Computed values

Crystal & System & Theory & Remark & E_B(Ga 2p3/2) − E_B(substrate Ga 2p3/2) [eV] \\
\hline
pristine am-InGaZnO4 surface & surface Ga atom (bonded to 3 O, and to Cl of the adsorbate; 1.2 Å below the adsorbate-free surface's top heavy atom) beside intact adsorbed TaCl5, adsorption density 0.86 nm⁻² & HSE06 ΔSCF on r²SCAN+rVV10 geometries & its lab check passed, but had no case like this; one small patch, and a learned potential made the glass; partly dissociated, with a bond stretched by over 18%; a bond of the surface opens & 0.96 \\